{"compound": "Mg2Ni7Al12", "space_group": "P-6, No. 174", "method": "r²SCAN", "L*": 78, "a*": 3, "b*": 1, "CIELAB chroma C*": 3}
{"compound": "η-Cu2In", "space_group": "P6_3/mmc, No. 194", "measured": "formation enthalpy = -24 kJ/mol (η)", "method": "r²SCAN", "ΔHf [eV per atom]": 0.06}
{"compound": "WNiPt14", "space_group": "P4/mmm, No. 123", "method": "r²SCAN", "V/N [A^3/atom]": 15.1}
{"compound": "PdVSe5", "space_group": "Cmcm, No. 63", "method": "r2SCAN+rVV10", "L*": 74, "a*": 2, "b*": 2, "CIELAB chroma C*": 3}
{"compound": "Sr6Au(CN2)2N3", "space_group": "P21212", "method": "r2SCAN with spin–orbit coupling", "SOC-induced valence-band spin splitting [meV]": 6, "conduction band spin-splitting energy [meV]": 0.00, "k-linear conduction-band spin-splitting coefficient [eV Å]": 0.05}
{"compound": "monoclinic NbO(PO4)", "space_group": "P2_1/c, No. 14", "method": "r²SCAN", "me* [m0]": 1.20}
{"compound": "NiPS", "space_group": "Pbcn", "method": "r2SCAN+rVV10", "44 component of the elastic stiffness tensor in Voigt notation [GPa]": 118, "55 component of the elastic stiffness tensor in Voigt notation [GPa]": 15.9, "66 component of the elastic stiffness tensor in Voigt notation [GPa]": 23.0}
{"compound": "K2LiTaO4", "space_group": "I-4, No. 82", "method": "r²SCAN", "average QTAIM charge of K [e]": 0.85, "average QTAIM charge of Li [e]": 0.90, "average QTAIM charge of Ta [e]": 2.73, "average QTAIM charge of O [e]": -1.33}
{"compound": "Au5Bi4", "space_group": "I4/mmm, No. 139", "method": "r²SCAN", "ρλ along the worst axis [×10⁻¹⁶ Ω m²]": 20.8}
{"compound": "Zr2CuZn3", "space_group": "P6_3/mmc, No. 194", "method": "r²SCAN", "magnetic moment [μB per atom]": 0.41}
{"compound": "La6Pd5Pt", "space_group": "Immm, No. 71", "method": "r²SCAN", "Pt 5d orbital occupancy per atom": 8.9, "occupied Pt 5d band center relative to the Fermi level [eV]": -3.52}
{"compound": "GdICl2", "space_group": "C2/m, No. 12", "method": "r2SCAN+rVV10", "absolute value of the nuclear quadrupole coupling constant of iodine [MHz]": 210, "maximum iodine nuclear quadrupole resonance (NQR) frequency [MHz]": 62.8, "Vzz(Cl) [×10²¹ V/m²]": -3.56, "quadrupole asymmetry parameter for chlorine": 0.57, "absolute value of the nuclear quadrupole coupling constant of chlorine [MHz]": 7.02, "maximum chlorine nuclear quadrupole resonance (NQR) frequency [MHz]": 3.70}
{"compound": "HfTaCu", "space_group": "P4/nmm, No. 129", "method": "r²SCAN", "density of states at the Fermi level [per eV per atom]": 0.78}
{"compound": "LiVTeO6", "space_group": "P-31c, No. 163", "method": "r2SCAN shifted to the HSE06 gap", "RI (long-wavelength limit)": 2.23, "electronic contribution to the dielectric constant": 4.98, "n at 589 nm": 2.38, "long-wavelength birefringence": 0.232, "optical birefringence at 589 nm": 0.265, "Abbe value": 9.9}
{"compound": "FeNi2", "space_group": "I4/mmm, No. 139", "method": "r²SCAN", "K0 [GPa]": 204}
{"compound": "K2Tc3Se6", "space_group": "C2/c, No. 15", "method": "r2SCAN with spin–orbit coupling", "SOC-induced valence-band spin splitting [meV]": 0.00, "spin-splitting coefficient αVB [eV Å]": 0.00, "conduction band spin-splitting energy [meV]": 0.00, "k-linear conduction-band spin-splitting coefficient [eV Å]": 0.00}
{"compound": "TaZnAl", "space_group": "Amm2, No. 38", "method": "r²SCAN", "imaginary part of the interband dielectric function at 0.5 eV": 48, "imaginary part of the interband dielectric function at 0.75 eV": 40, "imaginary part of the interband dielectric function at 1 eV": 37, "imaginary part of the interband dielectric function at 1.25 eV": 31, "imaginary part of the interband dielectric function at 1.5 eV": 28, "imaginary part of the interband dielectric function at 2 eV": 24}
{"compound": "Na4Al3Si3O12I", "space_group": "P-43n, No. 218", "method": "r²SCAN", "me* [m0]": 0.46}
{"compound": "HgZn(SeCN)4", "space_group": "I-4, No. 82", "method": "r²SCAN", "me* [m0]": 1.70}
{"compound": "AuSc4SeS2", "space_group": "P2/m, No. 10", "method": "r²SCAN", "ε1 at 633 nm": -3.5, "imaginary dielectric function ε2(633 nm)": 14}
{"compound": "CaCd2F6", "space_group": "P4_2/mnm, No. 136", "method": "r²SCAN", "energy spacing of the two uppermost valence bands [eV]": 0.00}
{"compound": "SrIn3Ga2", "space_group": "Immm, No. 71", "method": "r²SCAN", "average QTAIM charge of Sr [e]": 1.32, "average QTAIM charge of In [e]": -0.12, "average QTAIM charge of Ga [e]": -0.48}
{"compound": "Y2Pt2Ga", "space_group": "Immm, No. 71", "method": "r²SCAN", "density of states at the Fermi energy including spin-orbit interaction [per eV per atom]": 0.55}
{"compound": "MnICl3", "space_group": "P2_1/c, No. 14", "method": "r2SCAN+U+rVV10", "partial DOS of Mn 3d states at EF per eV and Mn atom": 0.27, "partial DOS of I 5p states at EF per eV and I atom": 0.61, "partial DOS of Cl 3p states at EF per eV and Cl atom": 0.16}
{"compound": "NbRh6Pt2", "space_group": "C2/m, No. 12", "method": "r²SCAN", "remark": "metallic, and in good metals electrons carry most of the heat", "B/G": 1.99, "longitudinal sound velocity vL [km s⁻¹]": 5.69, "transverse sound velocity [km s⁻¹]": 3.12, "average sound velocity [km s⁻¹]": 3.48, "Debye temperature TD [K]": 425, "minimum lattice thermal conductivity [W/m-K]": 1.1}
{"compound": "ordered In0.5Al0.5Sb", "space_group": "R3m, No. 160", "method": "HSE06", "theoretical band gap Eg [eV]": 1.17}
{"compound": "CaRhAs", "space_group": "P2_13, No. 198", "method": "r²SCAN", "Vzz(As) [×10²¹ V/m²]": 5.56, "quadrupole asymmetry parameter for arsenic": 0.00, "absolute value of the nuclear quadrupole coupling constant of arsenic [MHz]": 41.8, "maximum arsenic nuclear quadrupole resonance (NQR) frequency [MHz]": 20.9}
{"compound": "Tl2MgNp3O12", "space_group": "C2/m, No. 12", "method": "r²SCAN", "spin contribution to the total magnetic moment with SOC [μB per formula unit]": 0.95}
{"compound": "TbPtP", "space_group": "P-6m2, No. 187", "method": "r²SCAN", "11 component of the elastic stiffness tensor in Voigt notation [GPa]": 250, "12 component of the elastic stiffness tensor in Voigt notation [GPa]": 157, "13 component of the elastic stiffness tensor in Voigt notation [GPa]": 85.0, "33 component of the elastic stiffness tensor in Voigt notation [GPa]": 162, "44 component of the elastic stiffness tensor in Voigt notation [GPa]": 57.1}
{"compound": "Ni12AlSi3", "space_group": "P4/mmm, No. 123", "method": "r²SCAN", "first-neighbor distance r(Ni–Si) [Å]": 2.42, "minimum Ni–Ni interatomic distance [Å]": 2.44, "first-neighbor distance r(Ni–Al) [Å]": 2.46}
{"compound": "V2Fe2Au", "space_group": "P4/mbm, No. 127", "method": "r²SCAN", "ε1 at 633 nm": 2.2, "imaginary dielectric function ε2(633 nm)": 25}
{"compound": "Sr5In9", "space_group": "R-3m, No. 166", "method": "r²SCAN", "ε1 at 633 nm": -5.8, "imaginary dielectric function ε2(633 nm)": 23}